{"compound": "gallium vacancy near the interface of Al2O3 with the As-terminated (001) surface of In0.5Ga0.5As", "system": "2.4 Å into the In0.5Ga0.5As from interface 2, the lower As-terminated (001) face of In0.5Ga0.5As against Al2O3, at a site bonded to 4 As", "method": "HSE06", "remark": "one site in one model; one charge is only metastable; the defect moves or rebonds away from this site; not converged with the cell's size; this method missed its lab check", "defect level (+3/+1) above E_V of a-Al2O3 [eV]": 3.51, "energy from the +3/+1 transition level up to the amorphous Al2O3 CBM [eV]": 1.93, "defect transition level (+2/+1) above E_V of In0.5Ga0.5As [eV]": -0.74, "E_C − E_t (+2/+1, In0.5Ga0.5As) [eV]": 1.26, "defect level (+2/+1) above E_V of a-Al2O3 [eV]": 2.84, "energy from the +2/+1 transition level up to the amorphous Al2O3 CBM [eV]": 2.60}
{"compound": "extra O atom at an interstitial site near the amorphous Al2O3/amorphous SiO2 interface", "system": "2.7 Å into the amorphous Al2O3 from interface 1, bonded to 1 Al + 1 Si at charge 0, bonded to 3 Al at charge -2", "method": "HSE06", "remark": "one site in one model; a metastable level; includes a wider rearrangement of the stack; not converged with the cell's size; its depth differs with its charge; this method missed its lab check", "defect level (-1/-2) above E_V of a-Al2O3 [eV]": 0.49, "energy from the -1/-2 transition level up to the amorphous Al2O3 CBM [eV]": 4.95, "defect level (-1/-2) above E_V of a-SiO2 [eV]": 1.01, "energy from the -1/-2 transition level up to the amorphous SiO2 CBM [eV]": 6.46}